DFT results

At the r2SCAN + SOC level, holes in Ru3Hf2Sb2 (R3m) (remark: The undoped crystal's own electrons and holes change the coefficient by 10 μV/K or more up to 10¹⁸ per cm³ at 600 K and up to 10¹⁹ at 900 K, and the second set's often at heavier doping and lower temperature too. Those values hang on the gap, and on giving electrons and holes the same relaxation time. HSE06 gives these bands a gap of 1.05 eV) shows a thermoelectric power (TEP) at room temperature with doping of 1e+18 per cubic centimetre of 457 μV/K, a thermoelectric power (TEP) at room temperature with doping of 1e+19 per cubic centimetre of 265 μV/K, a thermoelectric power (TEP) at room temperature with doping of 1e+20 per cubic centimetre of 112 μV/K and a thermoelectric power (TEP) at room temperature with doping of 1e+21 per cubic centimetre of 32 μV/K.
According to r2SCAN + SOC, holes in SnHgCu2SeS3 (Cm) (remark: The undoped crystal's own electrons and holes change the coefficient by 10 μV/K or more up to 10¹⁹ per cm³ at 300 K, up to 10²⁰ at 600 K and up to 10²⁰ at 900 K, and the second set's often at heavier doping and lower temperature too. Those values, of which some even have their sign reversed, hang on the gap, and on giving electrons and holes the same relaxation time. r2SCAN usually makes a gap too narrow. HSE06 gives these bands a gap of 0.62 eV) has a thermoelectric power (TEP) at room temperature with doping of 1e+18 per cubic centimetre of -50 μV/K, a thermoelectric power (TEP) at room temperature with doping of 1e+19 per cubic centimetre of 172 μV/K, a thermoelectric power (TEP) at room temperature with doping of 1e+20 per cubic centimetre of 200 μV/K and a thermoelectric power (TEP) at room temperature with doping of 1e+21 per cubic centimetre of 68 μV/K.
According to r2SCAN + SOC, electrons in low-temperature Ru2Ge3 (remark: The undoped crystal's own electrons and holes change the coefficient by 10 μV/K or more up to 10¹⁹ per cm³ at 600 K and up to 10²⁰ at 900 K, and the second set's often at heavier doping and lower temperature too. Those values, of which some even have their sign reversed, hang on the gap, and on giving electrons and holes the same relaxation time. In the DFT code and without spin-orbit coupling, HSE06 gives these bands a gap of 0.87 eV) has a thermoelectric power (TEP) at room temperature with doping of 1e+18 per cubic centimetre of -626 μV/K, a thermoelectric power (TEP) at room temperature with doping of 1e+19 per cubic centimetre of -428 μV/K, a thermoelectric power (TEP) at room temperature with doping of 1e+20 per cubic centimetre of -234 μV/K and a thermoelectric power (TEP) at room temperature with doping of 1e+21 per cubic centimetre of -74 μV/K.
At the r2SCAN + SOC level, holes in CaSrTe2 (R-3m) shows a thermoelectric power (TEP) at room temperature with doping of 1e+18 per cubic centimetre of 455 μV/K, a thermoelectric power (TEP) at room temperature with doping of 1e+19 per cubic centimetre of 262 μV/K, a thermoelectric power (TEP) at room temperature with doping of 1e+20 per cubic centimetre of 99 μV/K and a thermoelectric power (TEP) at room temperature with doping of 1e+21 per cubic centimetre of 27 μV/K.
According to r2SCAN + SOC, holes in AlCa3N3 (P21/c) (remark: The holes are so heavy that they may hop rather than move in bands, which the calculation assumes) has a thermoelectric power (TEP) at room temperature with doping of 1e+18 per cubic centimetre of 743 μV/K, a thermoelectric power (TEP) at room temperature with doping of 1e+19 per cubic centimetre of 544 μV/K, a thermoelectric power (TEP) at room temperature with doping of 1e+20 per cubic centimetre of 347 μV/K and a thermoelectric power (TEP) at room temperature with doping of 1e+21 per cubic centimetre of 156 μV/K.
At the HSE06 + SOC level, electrons in pyrite-type SiP2 (Pa-3) shows a thermoelectric power (TEP) at room temperature with doping of 1e+18 per cubic centimetre of 16 μV/K, a thermoelectric power (TEP) at room temperature with doping of 1e+19 per cubic centimetre of 15 μV/K, a thermoelectric power (TEP) at room temperature with doping of 1e+20 per cubic centimetre of 15 μV/K and a thermoelectric power (TEP) at room temperature with doping of 1e+21 per cubic centimetre of -18 μV/K.
According to HSE06 + SOC, holes in Ag2BaGeSe3S (P1) has a thermoelectric power (TEP) at room temperature with doping of 1e+18 per cubic centimetre of 374 μV/K, a thermoelectric power (TEP) at room temperature with doping of 1e+19 per cubic centimetre of 186 μV/K and a thermoelectric power (TEP) at room temperature with doping of 1e+20 per cubic centimetre of 56 μV/K.
According to HSE06 + SOC, holes in HfGe2F8 (C2/m) has a thermoelectric power (TEP) at room temperature with doping of 1e+18 per cubic centimetre of 714 μV/K, a thermoelectric power (TEP) at room temperature with doping of 1e+19 per cubic centimetre of 516 μV/K, a thermoelectric power (TEP) at room temperature with doping of 1e+20 per cubic centimetre of 320 μV/K and a thermoelectric power (TEP) at room temperature with doping of 1e+21 per cubic centimetre of 142 μV/K.
According to HSE06 + SOC, holes in zinc-blende HgSe (F-43m) has a thermoelectric power (TEP) at room temperature with doping of 1e+18 per cubic centimetre of -41 μV/K, a thermoelectric power (TEP) at room temperature with doping of 1e+19 per cubic centimetre of 140 μV/K, a thermoelectric power (TEP) at room temperature with doping of 1e+20 per cubic centimetre of 108 μV/K and a thermoelectric power (TEP) at room temperature with doping of 1e+21 per cubic centimetre of 41 μV/K.
According to HSE06 + SOC, electrons in HgCu2SiSe2S2 (Fmm2) has a thermoelectric power (TEP) at room temperature with doping of 1e+18 per cubic centimetre of -276 μV/K, a thermoelectric power (TEP) at room temperature with doping of 1e+19 per cubic centimetre of -109 μV/K and a thermoelectric power (TEP) at room temperature with doping of 1e+20 per cubic centimetre of -44 μV/K.
According to r2SCAN + SOC, holes in Sr2TiSnO6 (C2/m) has a thermoelectric power (TEP) at room temperature with doping of 1e+18 per cubic centimetre of 694 μV/K, a thermoelectric power (TEP) at room temperature with doping of 1e+19 per cubic centimetre of 495 μV/K, a thermoelectric power (TEP) at room temperature with doping of 1e+20 per cubic centimetre of 300 μV/K and a thermoelectric power (TEP) at room temperature with doping of 1e+21 per cubic centimetre of 132 μV/K.
At the HSE06 + SOC level, electrons in CuPt-ordered GaInAs2 shows a thermoelectric power (TEP) at room temperature with doping of 1e+18 per cubic centimetre of -122 μV/K and a thermoelectric power (TEP) at room temperature with doping of 1e+19 per cubic centimetre of -41 μV/K.